Calculated properties

HISS gives Y3MnAl3SiGe (space group P-6) (alternating spin-up and spin-down (0001) planes) a calculated energy band gap of 0.0 eV. B3LYP gives La2BiAlO6 (space group I4/m) a calculated energy band gap of 3.2 eV. r²SCAN gives monoclinic Ge$_{4}$Sn$_{4}$S$_{2}$Te$_{5}$Se (space group No. 10) (-1.5% (001) biaxial strain) an energy relative to the unstrained structure of 3.425 meV/atom and an average in-plane stress (σ$_{xx}$ + σ$_{yy}$)/2 (tensile > 0) of -1.331 GPa. WC gives Li2HCl (space group R-3m) a lowest zone-center optical phonon frequency (negative if imaginary) of 231.6 cm-1. PET-OMAD-S (machine-learned potential) predicts that CaIn2PbCl6 (space group R3) has a volume per atom of 31 Å³/atom. HSE gives rhombohedral AlMnSbS (space group No. 160) (remark: not the ground state) a highest spin moment of any atom of 4.531 μ_B. LAK predicts that trigonal Ag-Ni-Sn compound Ag$_{2}$NiSn (space group No. 156) (remark: doubtful: it includes the strain energy of another functional's geometry) has a formation energy of 0.3 eV per atom. DFT-LDA predicts that monoclinic Ba$_{2}$SrPbS$_{4}$ (barium strontium lead sulfide) (space group No. 10) has a volume per atom of 28 Å³/atom. HSE gives tetragonal U$_{3}$Si (uranium silicide) (space group No. 140) a density of states N(E) averaged over approximately E$_{F}$ ± 0.2 eV of 1.009 states/eV per atom and a ΔE relative to Pm-3m of -48.23 meV/atom. HSE predicts that Hf5Ga4 (space group P63/mcm) (on the lattice of Hf5Al4) has a density of states N(E) averaged over approximately E$_{F}$ ± 0.4 eV of 0.691 states/eV per atom, an elastic tensor component C$_{11}$ of 185.9 GPa, an elastic tensor component C$_{12}$ of 103.1 GPa, an elastic tensor component C$_{13}$ of 72.16 GPa, an elastic tensor component C$_{33}$ of 171.6 GPa and an elastic tensor component C$_{44}$ of -46.35 GPa. vdW-DF predicts that orthorhombic Zn-Ir-Al compound Zn$_{5}$Ir$_{6}$Al (space group No. 71) has a density of states N(E) averaged over approximately E$_{F}$ ± 0.4 eV of 0.694 states/eV per atom. PET-OMat-S (machine-learned potential) predicts that orthorhombic perovskite MoSrO$_{3}$ (space group No. 74) (uniaxial strain ε = +0.75% along [001]) has a volume per atom of 13 Å³/atom. MS2 gives GaAlPAs (space group P3m1) (+3% biaxial strain in the (0001) plane, other dimensions held) a conduction-band effective mass of 0.10 m_0. r²SCAN gives monoclinic Cr$_{2}$Cu$_{2}$Ba$_{2}$TeS$_{5}$ (space group No. 6) a shear modulus (VRH average) of 32.44 GPa, a Young's modulus E in the Hill approximation of 81.93 GPa, a highest spin moment of any atom of 3.033 μ_B, a Poisson's ratio (Voigt–Reuss–Hill average) of 0.263, a longitudinal wave velocity of the polycrystalline aggregate of 4.512 km/s and a v$_{t}$ (polycrystal) of 2.559 km/s. BLYP gives cubic Ti-Fe-Ga compound Ti$_{2}$FeGa (space group No. 216) (lattice parameters set to Mn$_{2}$FeGa values) a density of states N(E) averaged over approximately E$_{F}$ ± 0.2 eV of 1.310 states/eV per atom, a mean Fermi speed of 1.894 10⁵ m/s and a highest spin moment of any atom of 0.000 μ_B. r2SCAN+SOC gives hexagonal Ca-Sc-Au compound CaScAu (space group No. 189) a density of states N(E) averaged over approximately E$_{F}$ ± 0.2 eV of 0.935 states/eV per atom.